According to HSE06 on r2SCAN+rVV10 geometries, antipolar orthorhombic (Pbca) ZrO2 with Al on 12.5% of the cation sites and compensating vacancies on 3.12% of the O sites, with the dopants clustered on neighbouring sites (stress-free, Zr28Al4O62 cell) (remark: not checked against measurements) has a highest filled level relative to the polar Pca21 phase's (aligned at the anions) of -0.09 eV and a lowest empty level relative to the polar Pca21 phase's (aligned at the anions) of 0.01 eV.
At the ωB97X-D3(BJ) level, the reactant complex of the gas-phase abstraction Ru(CH3)Cp(CO)2 + NH2 → Ru(CH2)Cp(CO)2 + NH3 (doublet) shows a C-H distance (bond that the reaction breaks) of 1.10 Å, a C-H Mayer bond order (bond that the reaction breaks) of 0.96, a N-H distance (bond that the reaction forms) of 3.11 Å and a N-H Mayer bond order (bond that the reaction forms) of 0.00.
According to r2SCAN on HSE06 geometries, a Pd_Al center in wurtzite aluminium nitride (charge -2, spin 1/2, about Cs symmetry, nucleus: Al with 4 N at 1.82 to 1.92 Å, 3.09 Å from the atom with the most spin) has a quadrupole coupling eQVzz/h of ²⁷Al of -6.57 MHz and a net spin on the atom (in its Voronoi cell) of 0.003 electrons.
According to RPBE ΔSCF on r2SCAN+rVV10 geometries, a Sn atom (in C6H18N3Sn; bonded to 3 N, and to 2 Cu of the surface) of reacted Sn(NMe2)4 (split into C6H18N3Sn (on Cu) and C2H6N (on Cu)) on clean Cu(100) (coverage 0.99 per nm²) (remark: not checked against measurements; other products may be lower) has a core-level Sn 3d5/2 binding-energy shift (relative to Sn bonded to 4 N in gaseous Sn(NMe2)4, after adding the adsorbate-free surface's work function) of -1.56 eV.
At the HSE06 level, a P_i center in h-boron nitride (#194) shows a distance from the P atom to its nearest neighbour, B (charge -3) of 1.95 Å.
At the r2SCAN+rVV10 level, Mo(C6H6)2 on clean Ru(0001) (coverage 0.99 per nm², intact) (remark: partly dissociated, with a bond stretched by over 18%; at best metastable, as a reacted form is lower in r2SCAN+rVV10) shows a largest change in Mo-C bond length on adsorption of 2.393 Å, a largest change in C-C bond length on adsorption of 0.067 Å and a largest change in C-H bond length on adsorption of 0.025 Å.
According to PBEsol, Tb-substituted Pbca ZrO2 (antipolar orthorhombic), Tb/(all cations) = 6.25%, compensating O vacancy site fraction = 1.56% (stress-free, one quasi-random Zr30Tb2O63 cell) (remark: not checked against measurements; 4f levels left out) has a calculated band gap (counting any defect levels) of 3.42 eV.
At the r2SCAN level, Ga on As's site next to O on As's site in zinc-blende GaAs (F-43m) (in its lowest form at each charge) shows a relaxation volume (charge -1, Fermi level at the valence band top) of -11.9 Å³, a relaxation volume (charge -1, Fermi level at the conduction band bottom) of -29.7 Å³, a slope of the formation energy with tensile biaxial strain in the (001) plane (charge -1, Fermi level at the valence band top, minimum over orientations) of 46 meV/%, a slope of the formation energy with tensile biaxial strain in the (001) plane (charge -1, Fermi level at the valence band top, maximum over orientations) of 93 meV/%, a slope of the formation energy with tensile strain under uniaxial stress along [110] (charge -1, Fermi level at the valence band top, minimum over orientations) of -14 meV/% and a slope of the formation energy with tensile strain under uniaxial stress along [110] (charge -1, Fermi level at the valence band top, maximum over orientations) of 62 meV/%.
At the harmonic transition-state theory on rev-vdW-DF2 level, the reaction PtF6* → PtF5* + F* on Si-terminated PtSi(011) (axes b < a < c) precovered with 3.8 CH3 per nm² (1.58 nm² cell) (remark: this method missed its lab check on clean surfaces' barriers; any barrier to entering the layer is left out; no saddle, as the path falls straight to the products; may be too fast, as any rise to the separated fragments isn't counted; further bonds break past the saddle) shows a log10 of the reaction probability per collision from the gas (300 °C, if the layer doesn't block it) of 0.0.
According to r2SCAN ΔSCF on r2SCAN+rVV10 geometries, a C atom (bonded to 3 C and N; C-C 1.53 Å, C-N 1.56 Å) of intact adsorbed SiH2(NHtBu)2 on beta-Si3N4 (0001) (clean surface) (coverage 0.67 per nm²) (remark: not checked against measurements; the surface is metastable, as it has a lower form; partly dissociated, with a bond stretched by over 18%; at best metastable, as a reacted form is lower) has a core-level C 1s binding-energy shift (relative to C bonded to N and 3 C in gaseous SiH2(NHtBu)2) of 0.72 eV, an initial-state part of the C 1s shift (relative to C bonded to N and 3 C in gaseous SiH2(NHtBu)2) of 1.81 eV and a final-state (screening) part of the C 1s shift (relative to C bonded to N and 3 C in gaseous SiH2(NHtBu)2) of -1.09 eV.
According to r2SCAN, an O atom (neighbours Ga at 1.95 Å (which has 5 O), Ga at 2.11 Å (4 O), In at 2.18 Å (4 O), In at 2.32 Å (6 O); 2.69 Å from the defect) at an O vacancy with one H 3.1 Å away (charge 0; as H on metal; the missing O was bonded to 1 In and 2 Ga; the metals nearest to the vacant site are Ga at 1.9 Å, Ga at 2.2 Å, In at 2.2 Å, Ga at 2.6 Å and Ga at 3.5 Å) in a-In-Ga-O (cation ratio In:Ga = 1:1) (remark: a learned potential made the glass; it may ionize in a larger cell; this form is never the stable one in HSE06) has a net s spin on the atom (in its PAW sphere) of 0.013 electrons and a net p spin on the atom (in its PAW sphere) of 0.082 electrons.
At the r2SCAN level, Bi migration by the vacancy mechanism in TiSi2 (Fddd) (on Si's site, paired with a vacancy of Si, axes a < b < c) (remark: not checked against measurements; activation energies built on it missed their lab check) shows a migration barrier (within the (001) plane) of 1.21 eV, a upper bound on the migration barrier (in all three dimensions) of 1.22 eV and a top of the highest hop in which the guest moves (above the lowest guest-vacancy pair) of 0.76 eV.
At the RPBE//r2SCAN+rVV10 level, the etch reaction PdCl2(s) + N2H4(g) → PdCl2(N2H4)(g) of PdCl2 bulk phase (Pnnm) (remark: only r2SCAN+rVV10 has a lab check's verdict) shows an overall reaction energy per atom removed of -0.08 eV.
According to B3LYP-D4/C-PCM with no outer waters, Pb(C10H12N2O8)²⁻ (aq) (roughly trigonal prismatic, singlet, ligand bound by 2 amine N and 4 carboxyl O; ligand, in any protonation state: ethylenediaminetetraacetate) has a highest harmonic wavenumber of 3127 cm-1.
At the r2SCAN level, a Zn atom (bonded to 4 O; 2.44 Å from the defect) at interstitial H (charge -1; as H on metal; nearest metals In at 1.8 Å, In at 2.2 Å, Zn at 2.4 Å, Ga at 3.1 Å and Ga at 3.3 Å) in amorphous InGaZnO4 (remark: such values missed their lab check; a learned potential made the glass; usually not the lowest form at this charge; includes a lasting rearrangement of the glass) shows a quadrupole coupling C_Q of ⁶⁷Zn of -21.4 MHz and a field-gradient asymmetry η of 0.43.
At the r2SCAN on HSE06 geometries level, a Cd_Ga-In_Ga pair in wurtzite gallium mononitride (charge +1, spin 1, about C1 symmetry, nucleus: In with 4 N at 2.10 to 2.12 Å, part of the defect, 5.15 Å from the atom with the most spin) shows a quadrupole coupling eQVzz/h of ¹¹⁵In of 74.6 MHz and a net spin on the atom (in its Voronoi cell) of 0.000 electrons.